Simulation summary

We ran LDA on a (11-20) thin film of BaSi2 (ca. 10 Å thick, outermost barium exchanged for scandium) and found that its DOS near E_F (about ±0.2 eV) is 0.509 states/eV per atom.
We ran PET-MAD-S 1.6 (machine-learned potential) on Zn substituting for Al (next to 8 Al and 4 Mg) in MgAl3 (space group Cmmm) (1 in 24) and found that its energy of substitution is 0.0 eV.
Experimentally, HfO2 (phase not stated) has a formation enthalpy of -271.5 kcal/mol (298 K). We ran LDA on HfO2 (space group P42/nmc) and found that its ΔH_f is -3.9 eV atom⁻¹.
When a (100)-oriented surface of Mg2O3Zn (space group P2_1/m, no. 11) (5.1 Å slab) is calculated with LDA, the E_vac − E_VBM is 6.7 eV.
We ran HSE06@PBE on a (110)-oriented surface of B3 AlP (7.7 Å slab) and found that its E_vac − E_VBM is 6.3 eV.
We ran PET-OMat-S (machine-learned potential) on Cd4SSe3 (space group P-43m, no. 215) and found that its ΔH_mix relative to CdS (F-43m) and CdSe (F-43m) is 4.038 meV per atom.
When a 2D sheet of Mo2S3Se (space group Cm, no. 8) (2L) is calculated with HSE06@PBE (remark: doubtful), the E_vac − E_VBM is 5.9 eV.
When Au replacing Pb in molybdomenite (O3PbSe) (substituted fraction x = 1/6) is calculated with rVV10, the lattice parameter a is 4.411 Å, the unit-cell edge length b is 5.565 Å, the c is 6.914 Å, the doped-site bond distance d_avg, averaged over the 9 nearest neighbours is 2.832 Å and the relative change in mean atomic volume is 0.305 %.
When a neutral Co vacancy in BeCo (space group Pm-3m) (32-atom cell, Co-rich) is calculated with PET-OMat-S (machine-learned potential), the formation energy E_f is 1.7 eV.
When a (100)-oriented surface of In2N5Sc3 (space group C2/m, no. 12) (14.0 Å slab) is calculated with rev-vdW-DF2, the electron affinity (EA) is 3.9 eV.
We ran LAK on a (110)-oriented surface of LuN2Y (space group P4/mmm, no. 123) (4.7 Å slab) and found that its calculated smallest direct gap is 0.976 eV.
When In substituting for Sn in PbSnSSe (space group R3m) (1 in 7) is calculated with r2SCAN, the calculated width of the largest electronic gap close to E_F is 0.268 eV and the calculated energy of the lowest unoccupied state relative to the highest occupied state is 0.000 eV.
We ran r2SCAN on In substituting for Ge (site 1 of 3) in GeSi3 (space group Pm) (1 in 6) (remark: doubtful) and found that its total magnetization of the cell is 0.331 μ_B and its largest atomic spin magnetic moment is 0.043 μ_B.
We ran PBEsol on a (11-20)-oriented surface of CdSSeZn (space group P3m1, no. 156) (8.0 Å slab) and found that its specific surface energy is 0.3 J m-2.
When Ca2Si (Pnma) is measured, the density is 2.12 g/cm³ (X-ray density). We ran r2SCAN on Ca2Si (space group Fm-3m, no. 225) and found that its lattice parameter a is 7.168 Å, its density ρ is 1.952 g cm⁻³, its ⟨d_NN⟩ is 3.104 Å and its shortest interatomic distance is 3.104 Å.
When a neutral Ga-on-Sc antisite defect in GaInO6Sc2 (space group P-3m1, no. 164) (calculated in a cell of 30 atoms) is calculated with PBEsol, the average outward relaxation of the first-neighbor shell around the defect is -0.085 Å and the maximum atomic displacement in the host lattice is 0.114 Å.
We ran PBE on a (110)-oriented surface of MoSi4Ti (space group F222, no. 22) (8.1 Å slab) and found that its work function φ is 4.2 eV.
We ran PBE on a (100)-oriented surface of AuIn2 (space group P4/nmm, no. 129) (3.5 Å slab) and found that its work function φ is 3.9 eV.
When a 2D sheet of AsI3P3Sb3 is calculated with PBE, the ⟨d_NN⟩ is 2.680 Å, the height difference Δz between the highest and lowest atoms is 6.385 Å, the lattice parameter a is 4.044 Å, the unit-cell edge length b is 9.556 Å, the mean As–neighbor distance (3 nearest neighbors) is 2.485 Å and the mean Sb–neighbor distance (3 nearest neighbors) is 2.719 Å.
We ran PBEsol on Si replacing Al in Al2CdS4 (space group I4_1/amd, no. 141) (substituted fraction x = 1/8) and found that its lattice parameter a is 7.254 Å, its c is 10.24 Å, its doped-site bond distance d_avg, averaged over the 6 nearest neighbours is 2.431 Å and its relative change in mean atomic volume is -0.028 %.
When Ga4S2SeTe (space group Pm, no. 6) is calculated with PBEsol (remark: doubtful), the atomic volume is 26 A^3/atom.
We ran PBEsol on the neutral Ge vacancy (site 2 of 2) in Ge3O8Si (space group C2, no. 5) (calculated in a cell of 24 atoms) and found that its total magnetization of the cell is 4 μ_B and its largest atomic spin magnetic moment is 0.805 μ_B.
When the (010) surface of LaTaO4 (space group P2/c) (5.7 Å film) is calculated with PET-OMat-S (machine-learned potential), the specific surface energy is 0.5 J m-2.
We ran PBE on a (100)-oriented surface of C3Hf2V (space group C2/m, no. 12) (6.8 Å slab) and found that its work function φ is 3.9 eV.